First-principles data

* ZnPt2O5 (C2/m): HSE calculated least direct gap 2.59 eV, density 8.54 g/cm³, energy above competing phases 46 meV/atom
* Ba7Bi8O24 (R32): r²SCAN+rVV10 contrast of the reflectance between polarisations at 633 nm 0 points, mean ε2 of the transitions between bands from 800 to 2500 nm 1.1, mean absorption of a small sphere in water from 700 to 1350 nm 37.1 μm² per μm³, mean absorption of a small sphere in water from 400 to 700 nm 7.4 μm² per μm³
* copper chromium disulfide (CuCrS2) (P63mc): r²SCAN+rVV10 bulk modulus 105 GPa
* ScSbO4 (Cmmm): r²SCAN, from the elastic constants longitudinal sound speed of a polycrystal 7.78 km/s, shear sound speed of a polycrystal 4.31 km/s, Debye temperature from the elastic constants 609 K
* Ba3SnS (Pnma): G₀W₀@r²SCAN electrons' onset of fast impact ionisation by G0W0 1.9 eV, holes' onset of fast impact ionisation by G0W0 5.9 eV, lifetime of electrons 15 eV above the conduction bottom by G0W0 0.32 fs, calculated band gap by G0W0, as the ionisation rates use it 1.16 eV
* FeInF5 (C2/c): r²SCAN+U (remark: without LO-TO splitting) top optical phonon 576 cm-1
* CoMnO2 (I-42d): r²SCAN+U density 4.83 g/cm³, energy above competing phases 19 meV/atom
* CuWO4 (P-1): r²SCAN+U volume 14.0 Å³/atom